Simulation summary

Formula & Symmetry & Method & ρ_calc [g/cm3] & Formation energy with respect to competing phases [meV per atom] \\
\hline
Nd₅Ru₂O₁₂ & No. 12 & r²SCAN & 6.71 & -34 \\
ordered InAs₀.₈₇₅P₀.₁₂₅ & No. 216 & HSE & 5.44 & 3 \\